ordered In0.5Al0.5P [#31], (100) facet, 8.0 Å thin film / GGA-PBE / E_vac − E_CBM 3.71 eV
defect chalcopyrite Ga2S4Zn [#82], V(S)^{×}, periodic cell with 35 atoms / r²SCAN / avg. 1NN radial relaxation around the defect (+ outward, − inward) -0.114 angstrom / maximum atomic displacement in the host lattice 0.526 angstrom
ZnCd3TeSe2S [Cm] / GGA-PBEsol / heat of formation -0.53 eV/atom
C [Fd-3m], (111) surface, 10.3 Å film, hydrogen-capped / HSE06@PBE / calculated direct band gap 3.457 eV; vs lab value: bulk C (diamond, Fd-3m): smallest direct gap = 7.3 eV (Γ25'v to Γ15c)
MnNb [#65] / PET-OMat-S (machine-learned potential) (remark: without LO-TO splitting) / highest Γ-point phonon frequency 258 cm⁻¹
Cl6LuY [#5], nanosheet, 4 layers thick / r2SCAN+D3(BJ)-ATM / E_vac − E_CBM 3.23 eV
Mg3NP [Pnma], (100) surface, 11.8 Å film / DFT-LDA / E_vac − E_CBM 2.01 eV
AsIn4N2P [#121], P(As)^{×}, periodic cell with 32 atoms / HSEsol / calculated HOMO-LUMO energy gap ΔE_HL 0.000 eV